Relaxed structures from a DFT study of the reaction O-ZnCl* + H2O → O-Zn(OH)* + HCl (co-reactant's ligand exchange; following O-H* + ZnCl2 → O-ZnCl* + HCl; the grafted Zn is bonded to one O and one OH of the surface) on hydroxylated rutile SnO2(110), with 4.7 terminal OH and 4.7 bridging OH per nm²

They can include metastable forms and reference structures, such as a clean host or a free molecule. Learned potentials proposed many of the starting structures, and made any amorphous part.

A slab (ClH23O108Sn48Zn), relaxed in r2SCAN+rVV10 with the first 90 atoms held:
181
Lattice="11.7086 0 0 4.0184 10.9974 0 0 0 32.5" pbc="T T F"
H 0.828 0.143 6.004
H 3.453 1.976 6.006
H 6.062 3.806 6
H 8.692 5.643 6.003
H 11.317 7.475 6.007
H 13.927 9.304 6.001
O 2.922 1.295 6.444
O 5.537 3.125 6.444
O 8.164 4.962 6.444
O 10.786 6.794 6.445
O 13.402 8.622 6.445
O 4.319 10.459 6.444
H 6.565 1.755 6.693
H 9.187 3.588 6.692
H 11.807 5.422 6.694
H 2.718 7.256 6.695
H 5.341 9.089 6.694
H 7.963 10.921 6.693
O 7.095 1.01 7.107
O 9.716 2.843 7.107
O 12.337 4.676 7.109
O 3.249 6.51 7.108
O 5.871 8.343 7.108
O 8.492 10.176 7.108
O 9.669 0.12 8.24
O 12.29 1.953 8.241
O 3.202 3.786 8.242
O 5.824 5.619 8.24
O 8.445 7.452 8.241
O 11.066 9.284 8.242
Sn 2.659 1.777 8.392
Sn 5.279 3.61 8.392
Sn 7.901 5.443 8.391
Sn 10.522 7.275 8.392
Sn 13.143 9.109 8.392
Sn 4.056 10.942 8.392
Sn 8.5 1.793 8.464
Sn 11.122 3.626 8.466
Sn 2.034 5.459 8.466
Sn 4.655 7.292 8.465
Sn 7.277 9.125 8.466
Sn 9.898 10.958 8.466
O 4.719 1.633 8.638
O 7.339 3.466 8.635
O 9.961 5.299 8.638
O 12.582 7.132 8.639
O 3.494 8.965 8.635
O 6.116 10.798 8.637
O 7.262 0.776 9.745
O 9.883 2.609 9.745
O 12.504 4.442 9.746
O 3.417 6.274 9.745
O 6.038 8.107 9.745
O 8.659 9.94 9.746
O 11.658 0.071 10.449
O 2.571 1.904 10.45
O 5.192 3.738 10.449
O 7.813 5.571 10.449
O 10.434 7.403 10.45
O 13.055 9.236 10.45
Sn 1.314 0.911 11.747
O 5.114 1.058 11.712
Sn 3.936 2.744 11.747
O 7.735 2.891 11.712
Sn 6.556 4.577 11.747
O 10.356 4.724 11.713
Sn 9.178 6.41 11.747
O 12.977 6.557 11.713
Sn 11.799 8.243 11.747
O 3.89 8.39 11.713
Sn 14.42 10.076 11.748
O 6.511 10.223 11.714
Sn 7.173 0.905 11.802
Sn 9.794 2.737 11.802
Sn 12.415 4.57 11.802
Sn 3.328 6.403 11.802
Sn 5.949 8.236 11.802
Sn 8.57 10.069 11.803
O 9.226 0.759 11.857
O 11.847 2.592 11.857
O 2.76 4.425 11.858
O 5.381 6.258 11.858
O 8.002 8.091 11.858
O 10.623 9.924 11.857
O 2.657 1.782 13.054
O 5.278 3.615 13.054
O 7.899 5.448 13.054
O 10.52 7.281 13.055
O 13.141 9.114 13.055
O 4.054 10.947 13.054
O 7.12 0.974 13.849
O 9.745 2.809 13.848
O 12.364 4.641 13.847
O 3.279 6.468 13.845
O 5.902 8.305 13.845
O 8.527 10.139 13.85
O 9.641 0.164 15.042
O 12.265 1.998 15.044
O 5.797 5.664 15.048
O 8.42 7.497 15.046
Sn 11.695 0.018 15.096
Sn 2.606 1.849 15.103
Sn 5.228 3.683 15.099
O 3.173 3.827 15.054
Sn 7.851 5.517 15.1
Sn 4.62 7.344 15.145
Sn 10.473 7.349 15.102
Sn 7.247 9.178 15.145
Sn 13.095 9.186 15.107
O 11.039 9.329 15.06
Sn 5.843 0.013 15.164
O 4.664 1.696 15.188
Sn 8.465 1.845 15.154
O 7.287 3.532 15.188
Sn 11.088 3.678 15.158
O 9.91 5.364 15.188
Sn 13.707 5.51 15.152
O 12.532 7.199 15.191
O 3.445 9.027 15.178
O 6.066 10.859 15.187
O 3.363 6.358 16.446
O 5.986 8.194 16.444
O 7.206 0.853 16.452
O 9.831 2.684 16.451
O 12.45 4.527 16.453
O 8.586 10.022 16.466
O 11.622 0.126 17.14
O 2.521 1.945 17.166
O 5.143 3.797 17.151
O 7.765 5.649 17.155
O 10.39 7.473 17.16
O 13.035 9.305 17.168
O 5.055 1.11 18.266
O 7.688 2.949 18.253
O 10.306 4.786 18.268
O 12.939 6.624 18.282
O 3.86 8.447 18.296
Sn 1.254 0.961 18.446
Sn 3.901 2.787 18.433
Sn 6.532 4.612 18.427
Sn 9.152 6.452 18.441
Sn 11.778 8.296 18.433
O 6.451 10.257 18.408
Sn 7.121 0.976 18.51
Sn 9.747 2.803 18.512
Sn 12.365 4.648 18.514
Sn 3.284 6.466 18.498
Sn 5.909 8.275 18.487
Sn 8.528 10.133 18.53
Sn 14.412 10.138 18.464
O 9.189 0.8 18.646
O 11.822 2.654 18.637
O 2.737 4.464 18.646
O 5.359 6.279 18.623
O 10.606 9.96 18.645
O 7.978 8.125 18.674
O 2.671 1.768 19.802
O 5.309 3.572 19.787
O 7.928 5.403 19.79
O 10.557 7.248 19.795
O 13.179 9.073 19.808
O 4.057 10.964 19.771
H 5.841 2.827 20.203
H 8.457 4.658 20.209
H 11.085 6.508 20.218
H 13.701 8.332 20.221
H 3.188 1.071 20.281
O 6.851 1.461 20.452
O 9.479 3.29 20.454
O 12.13 5.135 20.461
O 3.102 6.941 20.465
O 5.64 8.419 20.539
O 8.364 10.645 20.481
H 5 7.727 20.793
H 6.278 0.798 20.868
H 8.966 2.606 20.907
H 11.638 4.446 20.93
H 2.61 6.254 20.939
H 8.154 9.921 21.083
Zn 5.048 10.154 21.184
Cl 5.674 10.99 23.008

A slab (ClH25O109Sn48Zn), relaxed in r2SCAN+rVV10 with the first 90 atoms held:
184
Lattice="11.7086 0 0 4.0184 10.9974 0 0 0 32.5" pbc="T T F"
H 0.828 0.143 6.004
H 3.453 1.976 6.006
H 6.062 3.806 6
H 8.692 5.643 6.003
H 11.317 7.475 6.007
H 13.927 9.304 6.001
O 2.922 1.295 6.444
O 5.537 3.125 6.444
O 8.164 4.962 6.444
O 10.786 6.794 6.445
O 13.402 8.622 6.445
O 4.319 10.459 6.444
H 6.565 1.755 6.693
H 9.187 3.588 6.692
H 11.807 5.422 6.694
H 2.718 7.256 6.695
H 5.341 9.089 6.694
H 7.963 10.921 6.693
O 7.095 1.01 7.107
O 9.716 2.843 7.107
O 12.337 4.676 7.109
O 3.249 6.51 7.108
O 5.871 8.343 7.108
O 8.492 10.176 7.108
O 9.669 0.12 8.24
O 12.29 1.953 8.241
O 3.202 3.786 8.242
O 5.824 5.619 8.24
O 8.445 7.452 8.241
O 11.066 9.284 8.242
Sn 2.659 1.777 8.392
Sn 5.279 3.61 8.392
Sn 7.901 5.443 8.391
Sn 10.522 7.275 8.392
Sn 13.143 9.109 8.392
Sn 4.056 10.942 8.392
Sn 8.5 1.793 8.464
Sn 11.122 3.626 8.466
Sn 2.034 5.459 8.466
Sn 4.655 7.292 8.465
Sn 7.277 9.125 8.466
Sn 9.898 10.958 8.466
O 4.719 1.633 8.638
O 7.339 3.466 8.635
O 9.961 5.299 8.638
O 12.582 7.132 8.639
O 3.494 8.965 8.635
O 6.116 10.798 8.637
O 7.262 0.776 9.745
O 9.883 2.609 9.745
O 12.504 4.442 9.746
O 3.417 6.274 9.745
O 6.038 8.107 9.745
O 8.659 9.94 9.746
O 11.658 0.071 10.449
O 2.571 1.904 10.45
O 5.192 3.738 10.449
O 7.813 5.571 10.449
O 10.434 7.403 10.45
O 13.055 9.236 10.45
Sn 1.314 0.911 11.747
O 5.114 1.058 11.712
Sn 3.936 2.744 11.747
O 7.735 2.891 11.712
Sn 6.556 4.577 11.747
O 10.356 4.724 11.713
Sn 9.178 6.41 11.747
O 12.977 6.557 11.713
Sn 11.799 8.243 11.747
O 3.89 8.39 11.713
Sn 14.42 10.076 11.748
O 6.511 10.223 11.714
Sn 7.173 0.905 11.802
Sn 9.794 2.737 11.802
Sn 12.415 4.57 11.802
Sn 3.328 6.403 11.802
Sn 5.949 8.236 11.802
Sn 8.57 10.069 11.803
O 9.226 0.759 11.857
O 11.847 2.592 11.857
O 2.76 4.425 11.858
O 5.381 6.258 11.858
O 8.002 8.091 11.858
O 10.623 9.924 11.857
O 2.657 1.782 13.054
O 5.278 3.615 13.054
O 7.899 5.448 13.054
O 10.52 7.281 13.055
O 13.141 9.114 13.055
O 4.054 10.947 13.054
O 7.122 0.97 13.848
O 9.746 2.805 13.846
O 12.367 4.639 13.846
O 3.286 6.464 13.846
O 5.907 8.297 13.848
O 8.529 10.132 13.849
O 9.64 0.164 15.049
Sn 11.697 0.015 15.097
Sn 2.608 1.844 15.109
O 12.267 1.996 15.053
Sn 5.229 3.68 15.1
O 3.175 3.823 15.064
Sn 7.852 5.513 15.097
O 5.796 5.662 15.06
Sn 10.477 7.347 15.098
O 8.421 7.495 15.055
Sn 7.246 9.174 15.148
Sn 13.1 9.183 15.107
O 11.042 9.329 15.064
Sn 5.844 0.01 15.157
O 4.665 1.693 15.189
Sn 8.463 1.843 15.154
O 7.285 3.529 15.177
Sn 11.088 3.676 15.155
O 9.911 5.363 15.181
Sn 13.71 5.51 15.15
O 12.534 7.198 15.185
Sn 4.624 7.346 15.155
O 3.447 9.026 15.166
O 6.069 10.857 15.181
O 9.821 2.689 16.444
O 12.452 4.526 16.446
O 3.361 6.363 16.446
O 7.183 0.871 16.456
O 5.979 8.217 16.46
O 8.584 10.035 16.464
O 11.642 0.101 17.138
O 7.77 5.623 17.147
O 2.539 1.913 17.18
O 5.155 3.765 17.158
O 10.401 7.466 17.152
O 13.055 9.295 17.166
O 7.682 2.945 18.269
O 10.309 4.783 18.255
O 12.938 6.612 18.281
O 3.866 8.446 18.305
O 5.036 1.085 18.385
Sn 3.898 2.784 18.443
Sn 6.53 4.611 18.429
Sn 9.158 6.438 18.419
Sn 11.794 8.284 18.42
Sn 1.247 0.948 18.461
Sn 7.129 0.969 18.516
Sn 9.745 2.801 18.503
Sn 12.372 4.632 18.506
Sn 3.286 6.469 18.502
Sn 5.913 8.282 18.516
Sn 8.552 10.098 18.522
Sn 14.418 10.138 18.475
O 6.497 10.271 18.497
O 9.192 0.8 18.624
O 11.805 2.646 18.594
O 2.744 4.469 18.62
O 5.363 6.273 18.611
O 7.983 8.098 18.621
O 10.631 9.954 18.603
O 2.56 1.909 19.781
O 5.306 3.568 19.8
O 7.934 5.402 19.786
O 10.547 7.258 19.791
O 13.169 9.077 19.806
O 4.058 10.959 19.772
H 5.838 2.828 20.215
H 8.463 4.657 20.203
H 11.074 6.516 20.211
H 13.688 8.36 20.258
O 9.502 3.297 20.45
O 6.908 1.449 20.468
O 12.1 5.106 20.451
O 3.101 6.917 20.463
H 2.732 1.434 20.621
O 5.668 8.387 20.551
O 8.611 10.178 20.578
H 5.081 7.654 20.81
H 6.431 0.741 20.923
H 8.998 2.611 20.91
H 11.547 4.433 20.876
H 2.604 6.237 20.937
H 8.905 9.315 20.898
Zn 4.798 10.01 21.306
H 7.417 10.601 21.317
O 2.543 0.054 21.707
H 2.632 0.126 22.664
Cl 3.762 9.809 23.169

A slab (ClH25O109Sn48Zn), relaxed in r2SCAN+rVV10 with the first 90 atoms held:
184
Lattice="11.7086 0 0 4.0184 10.9974 0 0 0 32.5" pbc="T T F"
H 0.828 0.143 6.004
H 3.453 1.976 6.006
H 6.062 3.806 6
H 8.692 5.643 6.003
H 11.317 7.475 6.007
H 13.927 9.304 6.001
O 2.922 1.295 6.444
O 5.537 3.125 6.444
O 8.164 4.962 6.444
O 10.786 6.794 6.445
O 13.402 8.622 6.445
O 4.319 10.459 6.444
H 6.565 1.755 6.693
H 9.187 3.588 6.692
H 11.807 5.422 6.694
H 2.718 7.256 6.695
H 5.341 9.089 6.694
H 7.963 10.921 6.693
O 7.095 1.01 7.107
O 9.716 2.843 7.107
O 12.337 4.676 7.109
O 3.249 6.51 7.108
O 5.871 8.343 7.108
O 8.492 10.176 7.108
O 9.669 0.12 8.24
O 12.29 1.953 8.241
O 3.202 3.786 8.242
O 5.824 5.619 8.24
O 8.445 7.452 8.241
O 11.066 9.284 8.242
Sn 2.659 1.777 8.392
Sn 5.279 3.61 8.392
Sn 7.901 5.443 8.391
Sn 10.522 7.275 8.392
Sn 13.143 9.109 8.392
Sn 4.056 10.942 8.392
Sn 8.5 1.793 8.464
Sn 11.122 3.626 8.466
Sn 2.034 5.459 8.466
Sn 4.655 7.292 8.465
Sn 7.277 9.125 8.466
Sn 9.898 10.958 8.466
O 4.719 1.633 8.638
O 7.339 3.466 8.635
O 9.961 5.299 8.638
O 12.582 7.132 8.639
O 3.494 8.965 8.635
O 6.116 10.798 8.637
O 7.262 0.776 9.745
O 9.883 2.609 9.745
O 12.504 4.442 9.746
O 3.417 6.274 9.745
O 6.038 8.107 9.745
O 8.659 9.94 9.746
O 11.658 0.071 10.449
O 2.571 1.904 10.45
O 5.192 3.738 10.449
O 7.813 5.571 10.449
O 10.434 7.403 10.45
O 13.055 9.236 10.45
Sn 1.314 0.911 11.747
O 5.114 1.058 11.712
Sn 3.936 2.744 11.747
O 7.735 2.891 11.712
Sn 6.556 4.577 11.747
O 10.356 4.724 11.713
Sn 9.178 6.41 11.747
O 12.977 6.557 11.713
Sn 11.799 8.243 11.747
O 3.89 8.39 11.713
Sn 14.42 10.076 11.748
O 6.511 10.223 11.714
Sn 7.173 0.905 11.802
Sn 9.794 2.737 11.802
Sn 12.415 4.57 11.802
Sn 3.328 6.403 11.802
Sn 5.949 8.236 11.802
Sn 8.57 10.069 11.803
O 9.226 0.759 11.857
O 11.847 2.592 11.857
O 2.76 4.425 11.858
O 5.381 6.258 11.858
O 8.002 8.091 11.858
O 10.623 9.924 11.857
O 2.657 1.782 13.054
O 5.278 3.615 13.054
O 7.899 5.448 13.054
O 10.52 7.281 13.055
O 13.141 9.114 13.055
O 4.054 10.947 13.054
O 7.121 0.973 13.848
O 9.743 2.809 13.847
O 12.365 4.643 13.848
O 3.278 6.467 13.846
O 5.905 8.303 13.846
O 8.529 10.135 13.848
O 9.644 0.165 15.042
O 12.262 1.997 15.041
O 5.796 5.663 15.046
O 8.417 7.494 15.049
Sn 11.698 0.018 15.103
Sn 2.603 1.847 15.11
Sn 5.228 3.682 15.098
O 3.172 3.829 15.06
Sn 7.85 5.515 15.099
Sn 4.621 7.343 15.14
Sn 10.473 7.348 15.094
Sn 7.247 9.178 15.15
Sn 13.099 9.187 15.104
O 11.043 9.329 15.065
Sn 5.843 0.013 15.163
O 4.662 1.698 15.188
Sn 8.467 1.845 15.154
O 7.287 3.531 15.186
Sn 11.087 3.676 15.153
O 9.908 5.362 15.187
Sn 13.708 5.513 15.156
O 12.534 7.2 15.188
O 3.448 9.026 15.179
O 6.066 10.858 15.18
O 7.211 0.854 16.447
O 12.447 4.526 16.449
O 5.972 8.193 16.449
O 9.831 2.687 16.454
O 3.366 6.37 16.453
O 8.59 10.023 16.459
O 10.395 7.455 17.145
O 11.628 0.117 17.151
O 2.504 1.941 17.172
O 5.139 3.809 17.15
O 7.759 5.64 17.156
O 13.057 9.298 17.166
O 5.061 1.117 18.238
O 7.688 2.952 18.258
O 10.31 4.786 18.284
O 12.938 6.624 18.27
Sn 3.898 2.779 18.423
Sn 6.526 4.609 18.432
Sn 9.151 6.45 18.429
Sn 11.768 8.298 18.402
O 3.863 8.434 18.397
O 6.458 10.26 18.372
Sn 1.254 0.944 18.489
Sn 7.118 0.977 18.505
Sn 9.747 2.801 18.517
Sn 12.369 4.641 18.502
Sn 3.285 6.459 18.51
Sn 5.923 8.282 18.491
Sn 8.527 10.14 18.527
Sn 14.412 10.144 18.476
O 2.738 4.464 18.63
O 7.997 8.123 18.621
O 10.608 9.962 18.611
O 9.184 0.802 18.651
O 11.819 2.651 18.652
O 5.356 6.282 18.674
O 2.668 1.794 19.8
O 5.305 3.566 19.785
O 7.923 5.413 19.796
O 10.554 7.255 19.781
O 13.136 9.079 19.805
O 4.051 10.932 19.789
H 5.834 2.816 20.199
H 8.453 4.665 20.21
H 11.081 6.522 20.206
H 13.625 8.309 20.183
H 3.159 1.116 20.328
O 6.834 1.44 20.451
O 9.465 3.29 20.459
O 12.176 5.148 20.459
O 2.921 6.802 20.505
O 5.885 8.512 20.529
O 8.425 10.664 20.464
H 6.231 0.784 20.839
H 2.276 6.137 20.807
H 8.937 2.609 20.9
H 11.729 4.448 20.954
H 5.842 7.67 20.998
H 7.974 10.03 21.036
Zn 4.843 10.024 21.329
H 3.312 7.908 21.584
O 3.552 8.703 22.151
H 14.482 8.982 22.639
Cl 1.933 0.226 22.726

A slab (ClH25O109Sn48Zn), relaxed in r2SCAN+rVV10 with the first 90 atoms held:
184
Lattice="11.7086 0 0 4.0184 10.9974 0 0 0 32.5" pbc="T T F"
H 0.828 0.143 6.003
H 3.453 1.976 6.006
H 6.062 3.806 6
H 8.692 5.643 6.003
H 11.317 7.475 6.007
H 13.927 9.304 6.001
O 2.922 1.295 6.444
O 5.537 3.125 6.444
O 8.164 4.962 6.444
O 10.786 6.794 6.445
O 13.402 8.622 6.445
O 4.319 10.459 6.444
H 6.565 1.755 6.693
H 9.187 3.588 6.692
H 11.807 5.422 6.694
H 2.718 7.256 6.695
H 5.341 9.089 6.694
H 7.963 10.921 6.693
O 7.095 1.01 7.107
O 9.716 2.843 7.107
O 12.337 4.676 7.109
O 3.249 6.51 7.108
O 5.871 8.343 7.108
O 8.492 10.176 7.108
O 9.669 0.12 8.24
O 12.29 1.953 8.241
O 3.202 3.786 8.242
O 5.824 5.618 8.24
O 8.445 7.452 8.241
O 11.066 9.284 8.242
Sn 2.659 1.777 8.392
Sn 5.279 3.61 8.392
Sn 7.901 5.443 8.391
Sn 10.522 7.275 8.392
Sn 13.143 9.109 8.392
Sn 4.056 10.942 8.392
Sn 8.5 1.793 8.464
Sn 11.122 3.626 8.466
Sn 2.034 5.459 8.466
Sn 4.655 7.292 8.465
Sn 7.277 9.125 8.466
Sn 9.898 10.958 8.466
O 4.719 1.633 8.638
O 7.339 3.466 8.635
O 9.961 5.299 8.638
O 12.582 7.132 8.638
O 3.494 8.965 8.635
O 6.116 10.798 8.637
O 7.262 0.776 9.745
O 9.883 2.609 9.745
O 12.504 4.442 9.746
O 3.417 6.274 9.746
O 6.038 8.107 9.745
O 8.659 9.94 9.746
O 11.658 0.071 10.449
O 5.192 3.738 10.449
O 7.813 5.57 10.449
O 2.571 1.904 10.45
O 10.434 7.403 10.45
O 13.056 9.236 10.45
Sn 1.314 0.911 11.747
O 5.114 1.058 11.712
Sn 3.936 2.744 11.747
O 7.735 2.891 11.712
Sn 6.556 4.577 11.747
O 10.356 4.724 11.713
Sn 9.178 6.41 11.747
O 12.977 6.557 11.713
Sn 11.799 8.243 11.747
O 3.89 8.39 11.713
Sn 14.42 10.076 11.748
O 6.511 10.223 11.714
Sn 7.173 0.904 11.802
Sn 9.794 2.737 11.802
Sn 12.415 4.57 11.802
Sn 3.328 6.403 11.802
Sn 5.949 8.236 11.802
Sn 8.57 10.069 11.802
O 9.226 0.759 11.857
O 11.847 2.592 11.857
O 2.76 4.425 11.858
O 5.381 6.258 11.858
O 8.002 8.091 11.858
O 10.623 9.924 11.857
O 2.657 1.782 13.054
O 5.278 3.615 13.054
O 7.899 5.448 13.054
O 10.52 7.28 13.054
O 13.141 9.114 13.054
O 4.054 10.947 13.054
O 7.125 0.97 13.847
O 9.746 2.805 13.845
O 12.37 4.641 13.848
O 3.28 6.464 13.848
O 5.905 8.298 13.846
O 8.531 10.131 13.846
O 12.264 1.998 15.045
Sn 11.7 0.017 15.099
O 9.645 0.162 15.054
Sn 2.605 1.844 15.109
Sn 5.229 3.68 15.098
O 3.173 3.826 15.063
Sn 7.853 5.513 15.098
O 5.797 5.661 15.051
Sn 4.62 7.339 15.143
Sn 10.476 7.347 15.098
O 8.419 7.494 15.056
Sn 7.245 9.176 15.146
Sn 13.099 9.182 15.108
O 11.044 9.326 15.067
Sn 5.844 0.011 15.16
O 4.664 1.695 15.184
Sn 8.469 1.844 15.155
O 7.288 3.529 15.182
Sn 11.09 3.679 15.151
O 9.91 5.363 15.18
Sn 13.711 5.511 15.159
O 12.536 7.197 15.188
O 3.447 9.025 15.181
O 6.067 10.856 15.169
O 7.209 0.852 16.445
O 9.832 2.697 16.448
O 5.966 8.199 16.447
O 12.442 4.54 16.453
O 3.359 6.376 16.461
O 8.586 10.023 16.453
O 11.643 0.108 17.143
O 5.144 3.796 17.148
O 2.512 1.923 17.17
O 7.774 5.63 17.152
O 10.414 7.443 17.155
O 13.058 9.276 17.175
O 5.067 1.109 18.249
O 7.688 2.947 18.258
O 10.319 4.787 18.29
O 12.959 6.63 18.345
Sn 3.902 2.768 18.421
Sn 6.533 4.601 18.424
Sn 9.155 6.447 18.432
Sn 11.774 8.29 18.43
O 3.851 8.424 18.446
O 6.455 10.25 18.364
Sn 1.26 0.939 18.491
Sn 7.129 0.965 18.502
Sn 9.75 2.806 18.511
Sn 12.375 4.636 18.509
Sn 3.301 6.439 18.525
Sn 5.922 8.276 18.488
Sn 8.524 10.134 18.52
Sn 14.413 10.15 18.456
O 9.196 0.819 18.604
O 11.825 2.644 18.646
O 2.735 4.44 18.595
O 5.376 6.278 18.632
O 8 8.118 18.621
O 10.593 9.952 18.603
O 2.687 1.759 19.807
O 5.307 3.563 19.781
O 7.927 5.409 19.794
O 10.559 7.245 19.8
O 13.061 9.242 19.771
O 4.045 10.933 19.78
H 5.834 2.819 20.198
H 8.457 4.662 20.209
H 11.086 6.508 20.218
H 3.208 1.047 20.27
O 6.857 1.427 20.449
O 9.472 3.289 20.456
O 12.184 5.114 20.472
O 5.877 8.486 20.529
O 8.369 10.653 20.466
O 3.158 6.505 20.561
H 13.429 8.929 20.62
H 2.416 5.933 20.824
H 6.269 0.768 20.851
H 8.948 2.605 20.897
H 11.716 4.415 20.949
H 5.841 7.633 20.976
H 7.92 9.994 21.012
H 3.169 7.694 21.296
Zn 4.695 9.913 21.3
O 14.827 8.663 21.748
H 14.706 8.562 22.698
Cl 5.608 10.853 22.998

A slab (H24O109Sn48Zn), relaxed in r2SCAN+rVV10 with the first 90 atoms held:
182
Lattice="11.7086 0 0 4.0184 10.9974 0 0 0 32.5" pbc="T T F"
H 0.828 0.143 6.004
H 3.453 1.976 6.006
H 6.062 3.806 6
H 8.692 5.643 6.003
H 11.317 7.475 6.007
H 13.927 9.304 6.001
O 2.922 1.295 6.444
O 5.537 3.125 6.444
O 8.164 4.962 6.444
O 10.786 6.794 6.445
O 13.402 8.622 6.445
O 4.319 10.459 6.444
H 6.565 1.755 6.693
H 9.187 3.588 6.692
H 11.807 5.422 6.694
H 2.718 7.256 6.695
H 5.341 9.089 6.694
H 7.963 10.921 6.693
O 7.095 1.01 7.107
O 9.716 2.843 7.107
O 12.337 4.676 7.109
O 3.249 6.51 7.108
O 5.871 8.343 7.108
O 8.492 10.176 7.108
O 9.669 0.12 8.24
O 12.29 1.953 8.241
O 3.202 3.786 8.242
O 5.824 5.619 8.24
O 8.445 7.452 8.241
O 11.066 9.284 8.242
Sn 2.659 1.777 8.392
Sn 5.279 3.61 8.392
Sn 7.901 5.443 8.391
Sn 10.522 7.275 8.392
Sn 13.143 9.109 8.392
Sn 4.056 10.942 8.392
Sn 8.5 1.793 8.464
Sn 11.122 3.626 8.466
Sn 2.034 5.459 8.466
Sn 4.655 7.292 8.465
Sn 7.277 9.125 8.466
Sn 9.898 10.958 8.466
O 4.719 1.633 8.638
O 7.339 3.466 8.635
O 9.961 5.299 8.638
O 12.582 7.132 8.639
O 3.494 8.965 8.635
O 6.116 10.798 8.637
O 7.262 0.776 9.745
O 9.883 2.609 9.745
O 12.504 4.442 9.746
O 3.417 6.274 9.745
O 6.038 8.107 9.745
O 8.659 9.94 9.746
O 11.658 0.071 10.449
O 2.571 1.904 10.45
O 5.192 3.738 10.449
O 7.813 5.571 10.449
O 10.434 7.403 10.45
O 13.055 9.236 10.45
Sn 1.314 0.911 11.747
O 5.114 1.058 11.712
Sn 3.936 2.744 11.747
O 7.735 2.891 11.712
Sn 6.556 4.577 11.747
O 10.356 4.724 11.713
Sn 9.178 6.41 11.747
O 12.977 6.557 11.713
Sn 11.799 8.243 11.747
O 3.89 8.39 11.713
Sn 14.42 10.076 11.748
O 6.511 10.223 11.714
Sn 7.173 0.905 11.802
Sn 9.794 2.737 11.802
Sn 12.415 4.57 11.802
Sn 3.328 6.403 11.802
Sn 5.949 8.236 11.802
Sn 8.57 10.069 11.803
O 9.226 0.759 11.857
O 11.847 2.592 11.857
O 2.76 4.425 11.858
O 5.381 6.258 11.858
O 8.002 8.091 11.858
O 10.623 9.924 11.857
O 2.657 1.782 13.054
O 5.278 3.615 13.054
O 7.899 5.448 13.054
O 10.52 7.281 13.055
O 13.141 9.114 13.055
O 4.054 10.947 13.054
O 7.118 0.972 13.85
O 9.744 2.809 13.847
O 12.363 4.641 13.846
O 3.279 6.47 13.843
O 5.903 8.306 13.846
O 8.528 10.139 13.852
O 9.643 0.164 15.043
O 12.264 1.997 15.045
O 5.797 5.665 15.048
O 8.421 7.497 15.047
Sn 11.696 0.017 15.099
Sn 2.606 1.848 15.102
Sn 5.228 3.683 15.096
O 3.172 3.827 15.053
Sn 7.852 5.518 15.1
Sn 13.706 5.511 15.147
Sn 4.621 7.345 15.145
Sn 10.474 7.35 15.102
Sn 7.249 9.178 15.148
Sn 13.094 9.187 15.109
O 11.038 9.33 15.064
Sn 5.84 0.012 15.172
O 4.663 1.697 15.184
Sn 8.465 1.844 15.151
O 7.288 3.532 15.188
Sn 11.087 3.677 15.156
O 9.91 5.364 15.187
O 12.532 7.2 15.19
O 3.445 9.027 15.18
O 6.066 10.859 15.189
O 9.833 2.68 16.449
O 12.451 4.527 16.45
O 3.359 6.359 16.44
O 5.985 8.198 16.446
O 7.213 0.85 16.451
O 8.58 10.022 16.475
O 11.627 0.124 17.147
O 5.143 3.796 17.145
O 2.519 1.942 17.162
O 7.766 5.653 17.154
O 10.391 7.474 17.159
O 13.035 9.309 17.172
O 5.061 1.115 18.232
O 7.693 2.951 18.252
O 10.303 4.786 18.264
O 12.937 6.625 18.284
O 3.857 8.445 18.291
Sn 3.902 2.787 18.426
Sn 6.532 4.609 18.422
Sn 9.152 6.456 18.441
Sn 11.776 8.3 18.434
Sn 1.257 0.965 18.451
Sn 7.121 0.977 18.506
Sn 9.749 2.802 18.509
Sn 12.363 4.65 18.509
Sn 3.281 6.465 18.489
Sn 5.911 8.26 18.489
Sn 14.415 10.137 18.473
O 6.446 10.252 18.451
O 11.823 2.655 18.64
O 2.733 4.464 18.644
O 5.352 6.266 18.598
Sn 8.527 10.14 18.551
O 9.191 0.8 18.652
O 7.982 8.131 18.678
O 10.603 9.962 18.651
O 2.687 1.764 19.802
O 5.311 3.569 19.781
O 7.926 5.405 19.787
O 10.56 7.246 19.793
O 13.178 9.073 19.812
O 4.055 10.974 19.789
H 3.26 1.049 20.216
H 5.847 2.818 20.191
H 8.454 4.663 20.208
H 11.09 6.502 20.21
H 13.697 8.331 20.224
O 6.839 1.462 20.448
O 9.49 3.287 20.457
O 12.104 5.119 20.46
O 3.102 6.932 20.461
O 5.612 8.359 20.521
O 8.41 10.769 20.471
H 4.912 7.714 20.745
H 6.231 0.811 20.837
H 8.964 2.608 20.902
H 11.555 4.444 20.886
H 2.627 6.237 20.936
Zn 5.17 10.175 21.103
H 7.938 10.265 21.154
O 6.281 10.618 22.448
H 2.18 0.528 22.751
